Calculations on the reaction Ti(N(CH3)2)2Cl2* + AlCl2* → Ti(N(CH3)2)2Cl* + AlCl3* on Al-terminated Al3Ti(110) with rev-vdW-DF2 yield a Ti-Cl separation at the saddle point for the dissociating bond of 3.46 Å, a r(Cl···Al) of the newly forming bond in the transition structure of 2.37 Å, a rigid-slab imaginary frequency at the first-order saddle point, given as a positive number of 60 cm^-1, a Bader charge on the adsorbate in the transition state (net) of -2.23 e and a zero-point energy contribution to the forward activation barrier of -0.02 eV.

With LAK on r²SCAN geometries, we obtain for an In atom (neighbours O at 2.04, 2.13 and 2.26 Å; nearest metal Ga at 3.26 Å; 3.55 Å from the defect) with the most spin in its sphere at an O vacancy holding one H (charge 0; as H on metal; the missing O was bonded to 2 In, 1 Ga and 1 Zn; nearest metals Ga at 1.8 Å, Zn at 1.8 Å, In at 2.3 Å, In at 3.5 Å and In at 3.6 Å) in amorphous InGaZnO4 (cooled at 270 K/ps) (remark: not checked against measurements; a learned potential made the glass; the isotropic part lacks core polarization; this form is never the stable one in HSE06) a ¹¹⁵In isotropic hyperfine coupling constant of 4777 MHz, a ¹¹⁵In hyperfine coupling tensor principal component (smallest in magnitude) of 4679 MHz, a middle eigenvalue of the In-115 hyperfine matrix (ordered by magnitude) of 4685 MHz and a largest-magnitude principal value of the ¹¹⁵In hyperfine tensor of 4968 MHz.

With ωB97M-V//ωB97X-D3(BJ), we obtain for O atom loss from gas-phase VO2(OH)⁻ to give VO(OH)⁻ (remark: not checked against measurements; unsure, as CCSD(T) disagrees) a ΔE of dissociation at 0 K of 6.65 eV.

With r2SCAN, we obtain for the C vacancy adjacent to B substituting for C in 3C-silicon carbide (in the lowest-lying minimum on its diffusion path) (remark: not checked against measurements) a P_min (q = +1, E_F at VBM), lowest principal value of the elastic dipole tensor P_ij (P > 0 for expansion) of 3.7 eV, a second-largest principal value of the elastic dipole tensor P_ij at q = +1 with the Fermi level at the valence band edge (positive sign for expansion) of 6.5 eV and a largest eigenvalue of the defect force-dipole tensor at charge +1, with the Fermi level at the valence band edge (positive when the defect expands the lattice) of 8.4 eV.

Calculations on Ge on Ru's site at the coherent twin boundary on (111) in Ru (Fm-3m) with r2SCAN (remark: this method missed its lab check; the reference site may not be converged) yield a Δγ per 1% of sites (dilute random solution estimate) of 13.3 mJ/m².

With transition-state theory on RPBE with r²SCAN+rVV10's prefactor, we obtain for a single rhodium adatom at an A-type step, with its square microfacet, on Cu(111) (remark: the same calculation in r2SCAN+rVV10 missed its lab check on barriers; the adatom is metastable, as it's lower once it enters or rearranges the surface) an adatom jump rate per path on the terrace at 25 °C of 6.1e+10 s⁻¹.

With r²SCAN+rVV10, we obtain for a gain peak (mostly the symmetric N-H stretch of weakly hydrogen-bonded NH2 bonded to Si; the lower in wavenumber of 2 such) in the infrared difference spectrum (after less before, reacting groups only, field normal to the surface, 20 cm-1 line width) of the step N-H* + MoCl5 → N-MoCl4* + HCl on NH2/NH-terminated β-Si3N4(0001) (6.0 NH2 nm⁻², 6.0 NH nm⁻²) (cell area 1.5 nm²) (remark: not checked against measurements; the product may have lower forms) a per-cell gain in infrared absorption intensity, given as that of one equally tall line of 54 km/mol.

Calculations on gaseous TeHF⁺ (doublet, cation of: fluorohydridotellurium) with ωB97X-D3(BJ) yield a harmonic wavenumber of normal mode 1 of 3 in order of increasing frequency of 725 cm^-1, a harmonic wavenumber of normal mode 2 of 3 in order of increasing frequency of 754 cm^-1 and a harmonic wavenumber of normal mode 3 of 3 in order of increasing frequency of 2172 cm^-1.

With a collision-limit estimate on ωB97M(2)//PBE0-D3(BJ) with Lindemann falloff, we obtain for the gas-phase reaction MeCpH → cyclo[C(CH2)CH2CHCHCH] + H (MeCpH: 1-methylcyclopentadiene) (remark: not checked against measurements) a log10 of the upper limit to the rate constant in s⁻¹ at 300 °C in 100 Pa of N2 of -15.0.

With r²SCAN-D4//ωB97X-D3(BJ), we obtain for the ionizing collision of an electron with a free CHBrI2 molecule producing CHI2 + Br⁺ + 2e a thermochemical reaction threshold ΔE(0 K) of 14.15 eV.

Calculations on the reaction SiHF3* → SiHF2* + F* on W(110) with optB88-vdW//rev-vdW-DF2 (remark: the same calculation in rev-vdW-DF2 missed its lab check; it probably has a faster way to split; the saddle is mainly another motion than the bond's breaking) yield a forward activation barrier from the adsorbed reactant of 0.32 eV and an E_TS − E(gas-phase reactant) of 0.03 eV.

Calculations on polar o-HfO2 with 3.12% of the cations replaced by Ca and 1.56% of the O sites left vacant as compensation (film orientation (001), biaxial strain +2%, one Hf31CaO63 SQS, switching path: uniform, via tetragonal) with r²SCAN+rVV10 (remark: not checked against measurements; the tetragonal structure is no minimum here, so the path may pass by others) yield an energy barrier for polarization reversal of 62.6 meV per formula unit, an energy of the switched state relative to the initial state, with the dopant sites unchanged of 12.9 meV per formula unit and a ½ΔP on switching, c-axis component of 42.5 μC/cm².

Calculations on the first transition state in the aqueous cleavage of the Si-Si bond of Si(OSiH3)2(SiH3)-SiH3 (a cluster model of silicon under its native oxide) by HF (3 further explicit waters, etchant at 1 mol/L, associative path; at this point: Si-F forms and 2 H transfers) with ωB97M-V/SMD//B3LYP-D4 yield a WBI(Si–Si_leaving) of 0.93, an IAO-derived charge of the silicon center of 1.07 e, an intrinsic atomic orbital (IAO) charge of the departing silicon of 0.33 e and a Si-F Wiberg bond order (forming bond) of 0.31.

Calculations on homoepitaxial Co cluster of 5 atoms on Co(0001) (prior to any reaction with the substrate) with RPBE (remark: the same calculation in r2SCAN+rVV10 missed its lab check) yield an energy of the heaped or upright form less the flat-lying form of 0.81 eV.

With HSE06, we obtain for interstitial H in amorphous In-Zn oxide (In:Zn = 1:3) (remark: a learned potential made the glass; not checked against measurements) a σ over sites of the lowest single-hop barrier, proton hopping to another O, charge +1 of 0.24 eV.

With transition-state theory on rev-vdW-DF2//r²SCAN+rVV10, we obtain for the reaction Mo(MeCp)(CO)2(NO) → O* + C8H7MoNO2* (Mo(MeCp)(CO)2(NO) = dicarbonyl(methylcyclopentadienyl)(nitrosyl)molybdenum) at a full inhibitor layer of acetic acid (bound by AcOH → C2H3O2* + ½ H2; 5.6 per nm²), less one molecule per cell, on clean TiN(100) (in-plane cell area 1.78 nm², pressure of the gas 10 Pa) (remark: not checked against measurements; its electronic state is in doubt; with estimated vibrations) a log10(net TOF / s⁻¹) at 150 °C, without competing reactions of 0.6, a log10(net TOF / s⁻¹) at 250 °C, without competing reactions of -0.2 and a log10(net TOF / s⁻¹) at 350 °C, without competing reactions of -1.0.

With ωB97M-V/SMD//B3LYP-D4, we obtain for the Si–Ge bond-breaking step in the wet etching of SiGe (modeled by the Si(GeH3)(OH)2-GeH3 cluster) by aqueous HF with acetic acid (1 M pre-complexed etchant, +3 explicit H2O, associative route) (remark: this method missed its lab check) an electronic energy ΔE of the prereaction complex referenced to the free reactants of -48.2 kJ/mol, a ΔE_elec of TS1 (Si–F formation, H transfer) vs. separated reactants of -20.5 kJ/mol, an electronic energy ΔE of the first intermediate (an adduct) with the separated reactants as zero of -31.2 kJ/mol, an E_el(TS2, Si–Ge cleavage) − E_el(separated reactants) of -13.8 kJ/mol, an electronic energy of the bond-cleaved second intermediate (new substituent at the center) measured from the reactants at infinite separation of -28.0 kJ/mol and a relative electronic energy of TS3 (transfer of 2 H, separated reactants = 0) of -11.0 kJ/mol.

With r²SCAN-D4/SMD//B3LYP-D4, we obtain for aqueous germanium–germanium bond oxidation in the Ge(GeH3)2(OH)–GeH3 cluster model of Ge with HO2⁻ as the oxidant (oxidation in a single elementary step, 1 molar etchant, 3 more waters included explicitly) (remark: this method missed its lab check; the change with temperature is unreliable; ωB97M-V's barriers for Ge and SiGe are far above those from measured etch rates) a log10 of the per-bond transition state theory rate in s⁻¹ at 80 °C in 1 M etchant of 5.9.

With r²SCAN+rVV10 with PBEsol's Born charges and ε∞, we obtain for rutile TiO2 with 1 Mg for Ti and 2 Sb for Ti in 8 formula units (lowest arrangement found, stress-free, space group Imm2, the ideal rutile cell's axes a ≤ b, single domain at 0 K and fixed strain) (remark: this method missed its lab check; functionals disagree over twofold along one direction; the cell is polar, so this may be a frozen ferroelectric's response; undoped rutile TiO2 comes out much too soft) a smallest principal static dielectric constant ε_s,min of 31.8, an intermediate principal value of the static permittivity tensor of 62.9 and a static relative permittivity ε_r (maximum principal value) of 178.

With rev-vdW-DF2, we obtain for W in place of one Ir atom in the top plane of the Ir(111) surface (remark: this method missed its lab check on pure metals) a W-for-Ir substitution energy vs. solid tungsten and iridium of -0.79 eV and an impurity segregation energy, E(this site) − E(same site type 4.4 Å deep) of 0.48 eV.

With r²SCAN ΔSCF on r²SCAN+rVV10 geometries, we obtain for a surface Al atom (bonded to 3 O, and to Cl of the adsorbate; 0.4 Å above the adsorbate-free surface's top heavy atom; one of 3 alike) beside the adsorbed product of the step MoCl5 → MoCl4* + Cl* on pristine α-Al2O3(0001) (at a coverage of 0.73/nm²) (remark: its lab check passed, but had no case like this; the product may have lower forms) a ΔE_B(Al 2p3/2) relative to the substrate line of 0.30 eV, an initial-state contribution to the Al 2p3/2 core-level shift relative to the substrate peak of 0.13 eV and a final-state (screening) contribution to the Al 2p3/2 binding energy shift from the substrate line of 0.17 eV.

With PW6B95-D3(BJ)//ωB97X-D3(BJ), we obtain for the gas-phase reaction SiCl(CH3)3 + Si(OOH)(OSiH3)3 → Si(CH3)3(OOSi(OSiH3)3) + HCl (second reactant: a molecular model of a hydroperoxide; surface modeled: silica) (remark: not checked against measurements) a 298 K reaction enthalpy of -5.7 kJ/mol.

With r²SCAN+rVV10//rev-vdW-DF2, we obtain for the formation of SiI* and an adsorbed fluorine atom from SiFI* on silicon-terminated C49-type TiSi2(021) (Miller indices for a < c < b) (remark: the same calculation in rev-vdW-DF2 missed its lab check) a forward activation barrier from the adsorbed reactant of 0.92 eV.

Calculations on the gas-phase reaction Ti(C5Me5)(OMe)3 + H2O → Ti(C5Me5)(OH)(OMe)2 + MeOH with ωB97M-V//PBE0-D3(BJ) (remark: not checked against measurements; the barrier from the reactants' complex may be much higher) yield a Δ‡H (one step, 298 K, from separated reactants) of 15.4 kJ/mol, an apparent Gibbs free energy barrier of the single step at 298 K and 1 bar, relative to infinitely separated reactants of 69 kJ/mol, an apparent Gibbs free energy barrier of the single step at 500 K and 1 bar, relative to infinitely separated reactants of 103 kJ/mol and an apparent Gibbs free energy barrier of the single step at 700 K and 1 bar, relative to infinitely separated reactants of 136 kJ/mol.